DFT results

bixbyite In2O3 (Ia-3), Na on In's site, charge -1, spin 1/2, on the In site with 6 O at a mean 2.18 Å, about C1 symmetry, nucleus: In with 6 O at 2.13 to 2.25 Å, 2.22 Å from the atom with the most spin by PBEsol on HSE06 geometries (remark: this charge is never the stable one; the isotropic part lacks core polarization) => isotropic part of the ¹¹⁵In hyperfine interaction -82.6 MHz, b(¹¹⁵In) (A∥ = a + 2b) -2.38 MHz
InGaZnO4 (P2/m), N on O's site next to N on O's site, Ga and Zn ordered in rows, charge +3, spin 1/2, on the O site with 2 Ga and 2 Zn at a mean 1.99 Å and the O site with 1 Ga and 3 In at a mean 2.15 Å, about Cs symmetry, nucleus: In with 5 O at 2.09 to 2.19 Å, 2.96 Å from the atom with the most spin, mean of 2 alike by DFT-HSE06 (remark: the isotropic part lacks core polarization) => isotropic part of the ¹¹⁵In hyperfine interaction 6.64 MHz, b(¹¹⁵In) (A∥ = a + 2b) 2.16 MHz